Computed values

PtTiSe4 in P-3m1 by PBE+D3(BJ) → volume 20.7 Å³/atom